Ca3N2 [P-3m1] by r2SCAN => calculated density 2.88 g cm⁻³, E_coh per atom 4.04 eV/atom [measured: Ca3N2 (α, Ia-3): density 2.67 g/cm³ (X-ray)]
K₂₇NaLi₄Si₃₂ [R3] by the study of doping limits (r2SCAN+rVV10, against HSE06's band edges) => p-type pinning level E_pin − E_VBM 1.25 eV, n-type Fermi-level pinning position below the conduction band edge 0.39 eV, lower of the n-type and p-type doping limits 0.39 eV
Pd₅Pb [P3̄m1] by r2SCAN => ΔH_f -0.2 eV/atom
Wadsley–Roth Nb₉VO₂₅, Liᵢ by r2SCAN => volume occupied by a single inserted Li atom 5.0 Å³, change in total magnetic moment of the cell on adding one Li atom 0.00 μB
tetragonal TlInTe2 [I4/mcm] by r2SCAN+rVV10 => magnetic moment per atom 0.0 μ_B/atom
HfZr₂N₃ [I4/mmm], (001) surface by r2SCAN+rVV10 => surface energy γ 1.9 J m⁻²
Ag₂W₂O₇ [Fd3̄m] by r2SCAN => calculated density 8.42 g cm⁻³, energy relative to the most stable decomposition products 153 meV/atom, E_coh per atom 5.37 eV/atom, N(E_F) 0.11 per eV per atom
ordered Rb₀.₇₅Li₀.₂₅MgTeBr [P4̄3m] by r2SCAN+rVV10 => ΔH_f -1.4 eV/atom
orthorhombic YF3 [Pnma] by r2SCAN => self-trapped hole level depth 4.24 eV, hole self-trapping energy 1.57 eV
CdSc2S4 [Fd-3m], (311) surface by r2SCAN => surface energy γ 0.7 J m⁻²
Cu₆Si [R3̄m] by r2SCAN => magnetic moment per atom 0.0 μ_B/atom
Ba₆Mg₁₉In₄ [F4̄3m], Hᵢ by BEEF-vdW => single-atom hydrogen binding energy in the host 0.81 eV, volume occupied by a single inserted H atom -12.2 Å³, change in total magnetic moment of the cell on adding one H atom 0.00 μB